DFT results

Within r2SCAN+rVV10, Fe4PtPdNi2 (Cmmm) is found to have a wavenumber of the lowest-lying optical phonon at the Brillouin zone centre (negative if imaginary) of 123.2 cm⁻¹.

Cu5GaAl4 (P4/mmm) was studied in PET-OMat-S (machine-learned potential), where its wavenumber of the lowest-lying optical phonon at the Brillouin zone centre (negative if imaginary) equals 66.09 cm⁻¹.

Within MACE-MPA-0+D3(BJ) (machine-learned potential), Ge6H22N2O6P2 (P21/c) is found to have a wavenumber of the lowest-lying optical phonon at the Brillouin zone centre (negative if imaginary) of 27.82 cm⁻¹.

SrCo3B (Imma) was studied in DFT-PBEsol, where its wavenumber of the lowest-lying optical phonon at the Brillouin zone centre (negative if imaginary) equals 83.28 cm⁻¹.

La3Au2Sn4 (C2/m) was studied in SevenNet-0 (machine-learned potential), where its wavenumber of the lowest-lying optical phonon at the Brillouin zone centre (negative if imaginary) equals 21.86 cm⁻¹.

Within MACE-MPA-0 (machine-learned potential), ZrPt3Ge2Si2 (Pm) is found to have a wavenumber of the lowest-lying optical phonon at the Brillouin zone centre (negative if imaginary) of 50.48 cm⁻¹.

Ti2W2Cu3 (P3m1) was studied in EAM (force field), where its wavenumber of the lowest-lying optical phonon at the Brillouin zone centre (negative if imaginary) equals 92.28 cm⁻¹.

Within PET-OMat-S (machine-learned potential), hcp palladium (P63/mmc) is found to have a wavenumber of the lowest-lying optical phonon at the Brillouin zone centre (negative if imaginary) of 71.39 cm⁻¹.

Within EAM (force field), Ta3Mo5 (R32) is found to have a wavenumber of the lowest-lying optical phonon at the Brillouin zone centre (negative if imaginary) of 86.21 cm⁻¹.

Within EAM (force field), Co2Pd2Cu (I4mm) is found to have a wavenumber of the lowest-lying optical phonon at the Brillouin zone centre (negative if imaginary) of 94.45 cm⁻¹.

NbCu3 (I4/mmm) was studied in MACE-MPA-0 (machine-learned potential), where its wavenumber of the lowest-lying optical phonon at the Brillouin zone centre (negative if imaginary) equals 150.9 cm⁻¹.

Within PET-MAD-S 1.6+D3(BJ) (machine-learned potential), MgZnSe2 (P-6m2) (+1% axial strain in the [0001] direction) is found to have a wavenumber of the lowest-lying optical phonon at the Brillouin zone centre (negative if imaginary) of -107.7 cm⁻¹.

Within DFT-PBEsol, Hf3Rh (Pm-3n) is found to have a wavenumber of the lowest-lying optical phonon at the Brillouin zone centre (negative if imaginary) of 48.53 cm⁻¹.

Tl2YBiS4 (P2/m) was studied in DFT-PBEsol, where its wavenumber of the lowest-lying optical phonon at the Brillouin zone centre (negative if imaginary) equals 34.93 cm⁻¹.

TaAgCu4 (F-43m) was studied in SevenNet-l3i5 (machine-learned potential), where its wavenumber of the lowest-lying optical phonon at the Brillouin zone centre (negative if imaginary) equals 77.53 cm⁻¹.

Within MACE-MPA-0 (machine-learned potential), SrCuMg2F8 (Cmmm) is found to have a wavenumber of the lowest-lying optical phonon at the Brillouin zone centre (negative if imaginary) of 62.32 cm⁻¹.

Within MACE-MPA-0 (machine-learned potential), Ti3Ru2Fe (P4/mmm) is found to have a wavenumber of the lowest-lying optical phonon at the Brillouin zone centre (negative if imaginary) of 100.6 cm⁻¹.

Within PBEsol+D3(BJ), silver antimony sulfide (AgSbS2) (P4mm) is found to have a wavenumber of the lowest-lying optical phonon at the Brillouin zone centre (negative if imaginary) of 33.18 cm⁻¹.

Within PET-MAD-S 1.6 (machine-learned potential), La5LuSb6 (C2/m) is found to have a wavenumber of the lowest-lying optical phonon at the Brillouin zone centre (negative if imaginary) of 52.12 cm⁻¹.

LiFeC2O6 (R-3) was studied in DFT-PBEsol (remark: not the ground state), where its wavenumber of the lowest-lying optical phonon at the Brillouin zone centre (negative if imaginary) equals 183.9 cm⁻¹.

TiCoC2 (P4/nmm) was studied in MACE-MPA-0 (machine-learned potential), where its wavenumber of the lowest-lying optical phonon at the Brillouin zone centre (negative if imaginary) equals -80.53 cm⁻¹.

Within DFT (LDA), NpGa2 (Fd-3m) is found to have a wavenumber of the lowest-lying optical phonon at the Brillouin zone centre (negative if imaginary) of 55.01 cm⁻¹.

Within MACE-MPA-0 (machine-learned potential), PbMgSn2Te4 (Cmmm) is found to have a wavenumber of the lowest-lying optical phonon at the Brillouin zone centre (negative if imaginary) of 30.14 cm⁻¹.

C18H8N4O2 (P21/c) (under an applied pressure of 4 GPa) was studied in MACE-MPA-0+D3(BJ) (machine-learned potential), where its wavenumber of the lowest-lying optical phonon at the Brillouin zone centre (negative if imaginary) equals 42.50 cm⁻¹.